{"formula": "reaction Ni(dmap)2* → Ni(dmap)* + dmap* on Al/Ni-terminated NiAl(110)", "case": "dmap: 1-dimethylamino-2-propoxide", "xc": "rev-vdW-DF2", "remark": "this method puts whole depositions too far uphill", "surface reaction energy ΔE, each adsorbate in its own cell [eV]": -1.38}
{"formula": "Y2Rh3Ge", "sg": "R-3m", "case": "r2SCAN structure", "xc": "r²SCAN + spin-orbit coupling + Boltzmann transport with a constant relaxation time", "remark": "the same calculation in r2SCAN missed its lab check on Hall coefficients for a constant mean free path; so anisotropic that a polycrystal's value can lie far from the mean", "low-field ordinary Hall constant at 295 K for a field applied along the a direction (positive if hole-like) [×10⁻¹⁰ m³/C]": -1.50, "ordinary weak-field Hall coefficient at 295 K with the field along the c axis (negative for electron-like carriers) [×10⁻¹⁰ m³/C]": 3.00, "low-field ordinary Hall constant at 295 K, averaged over field directions (positive if hole-like) [×10⁻¹⁰ m³/C]": -0.004}
{"formula": "clean Mo(110) surface", "case": "MoOF4 adsorbed on a full inhibitor layer of acetylacetone (enol) (bound by Hacac → C5H7O2* + ½ H2; 3.3 per nm²), 1.54 nm² supercell, gas pressure 10 Pa", "xc": "transition-state theory on optB88-vdW//r²SCAN+rVV10", "remark": "not checked against measurements; each molecule is taken to wait as the bound ion; the adsorbed precursor is ionized, so this holds only at about one per cell; with estimated vibrations", "log10 θ_mol,eq (fractional, non-reactive) at 400 °C": -3.3}
{"formula": "interstitial oxygen near the interface between amorphous Al₂O₃ and the underlying amorphous InGaZnO₄", "case": "5.3 Å into the amorphous InGaZnO4 from interface 2, bonded to 1 Ga + 1 O + 1 Zn at charge +2, bonded to 1 Ga + 2 In at charge -2", "xc": "HSE06", "remark": "one site in one model; the glass itself may hold the carrier; not converged with the cell's size; its depth differs with its charge; this method missed its lab check", "E(0/-2) − EV, with EV of amorphous InGaZnO₄ [eV]": 1.87, "conduction band minimum of amorphous InGaZnO₄ minus the (0/-2) charge transition level [eV]": 0.75, "E(0/-2) − EV, with EV of amorphous Al₂O₃ [eV]": 1.79, "conduction band minimum of amorphous Al₂O₃ minus the (0/-2) charge transition level [eV]": 3.64}
{"formula": "Rh(211) with adsorbed HCO", "xc": "rev-vdW-DF2", "remark": "this method missed its lab check", "formation energy w.r.t. CH₄(g) + H₂O(g) + H₂(g) [eV]": 1.01}
{"formula": "diamond-cubic Ge", "sg": "Fd-3m", "case": "interstitial F", "xc": "DD-RSH-CAM", "dNN(F–Ge) at q = +1 [angstrom]": 1.87}
{"formula": "the reaction Co(CH3CH(CH2)NC(CH3)NCH(CH3)CH3)* → Co* + CH3CH(CH2)NC(CH3)NCH(CH3)CH3* on Co/Si-terminated CoSi(100)", "xc": "RPBE//rev-vdW-DF2", "remark": "this method puts whole depositions too far uphill", "surface reaction energy ΔE, each adsorbate in its own cell [eV]": 0.28}
{"formula": "scandium trialuminide", "sg": "Pm-3m", "case": "substitutional Nb on the Al sublattice at an anti-phase boundary on (111), R = 1/2[1-10]", "xc": "PBEsol on rescaled r²SCAN geometries (VASP)", "remark": "not checked against measurements", "segregation energy at the site closest to the fault plane (negative = bound) [eV]": -0.146, "ΔE_seg (most favorable site near the fault, negative = segregation favored) [eV]": -1.317}
{"formula": "the gas-phase dissociation SnFI3 → SnFI2 + I", "xc": "B2GP-PLYP-D3(BJ)//ωB97X-D3(BJ)", "remark": "not checked against measurements", "0 K bond dissociation energy [eV]": 2.35}
{"formula": "Si vacancy with added H near the interface of SiO2 on Si(001) (model 3)", "case": "Si side of interface 1, d = 3.4 Å", "xc": "HSE06", "remark": "one site in one model; this method missed its lab check", "a_iso (29Si, atom with the most spin, q = -2) [MHz]": -729.4}
{"formula": "low-density a-InGaZnO₄ (ρ = 5.24 g/cm³)", "case": "Ga atom (bonded to 4 O; 2.99 Å from the defect) at interstitial H (charge -1; as a hydroxyl; nearest metals Zn at 2.5 Å, In at 2.7 Å, Zn at 2.7 Å, Ga at 3.0 Å and Zn at 3.2 Å)", "xc": "r2SCAN", "remark": "such values missed their lab check; a learned potential made the glass; metals trap two of the electrons, and in HSE06 such forms are almost never as stable as charge +1; includes a lasting rearrangement of the glass", "C_Q (e²qQ/h) of ⁷¹Ga [MHz]": 25.5, "asymmetry ηQ of the quadrupole coupling tensor": 0.30}
{"formula": "gas-phase dissociative electron attachment e⁻ + Ta(NEtMe)3 → Ta(NEtMe)2 + NEtMe⁻", "xc": "PBE0-D3(BJ)//ωB97X-D3(BJ)", "remark": "not checked against measurements", "thermodynamic threshold energy at 0 K [eV]": 3.04}